triclinic Ga4Al3As7 (space group P1, triclinic) was studied in DFT-PBEsol, where its a equals 5.687 Å, its lattice parameter b equals 6.964 Å and its c-axis length equals 8.991 Å.